Simulation summary

When the ligand exchange [Cd(H2O)7]²⁺ + C2O4²⁻ ⇄ [Cd(C2O4)(H2O)4]⁰ + 3 H2O in aqueous medium (ligand, in any protonation state: oxalate) is calculated with r2SCAN-D4/SMD//B3LYP-D4 with 12 explicit outer waters (remark: the same calculation in ωB97M-V/SMD missed its lab check; the method's mean absolute error on like measurements is 1.9 log units), the base-10 logarithm of the binding constant K at 25 °C is 6.3.
We ran r2SCAN+rVV10//rev-vdW-DF2 on the reaction NH3* → NH2* + H* on Ru(0001) precovered with 1.3 (Cp) per nm² (1.59 nm² cell) (remark: the same calculation in rev-vdW-DF2 missed its lab check on clean surfaces' barriers) and found that its activation energy from the adsorbed reactant is 1.24 eV and its reverse barrier height, E_b,rev, from products at infinite separation on the surface is 1.57 eV.
We ran DD-RSH-CAM on In on Ti's site in Pb2ZrTiO6 (R3m) (remark: this charge state isn't settled) and found that its shortest In–O bond length, q = 0 is 2.09 Å, its magnitude of the In displacement from its lattice site for defect charge 0 is 0.05 Å, its shortest In–O bond length, q = -1 is 2.08 Å and its magnitude of the In displacement from its lattice site for defect charge -1 is 0.05 Å.
When Hf0.5Zr0.5O2 (polar orthorhombic, No. 29) doped with Al on 12.5% of cation sites and F on 6.25% of anion sites (0 GPa, Hf14Zr14Al4O60F4 quasirandom supercell, single configuration) is calculated with HSE06 (remark: not checked against measurements; a more distorted form of the stress-free polar phase is lower), the ε_∞ (mean) is 4.26.